thermal ALD of Rh on Rh(111) from Rh(acac)(CO)2, then N2O, doses: 10 Pa for 2 s then 100 Pa for 10 s, with 5 s purges, acac: acetylacetonate
functional: a mean-field microkinetic model on rev-vdW-DF2 (worse than guessing on published processes)
remark: this model missed its lab check; the model has no sink for the precursor's carbon, so any that stays limits growth; unlimited, CVD-like growth from an endless supply of gas, with solid C favoured
net per-cycle Rh growth at 300 °C: 6.5 atoms/nm²
net per-cycle Rh growth at 400 °C: 52 atoms/nm²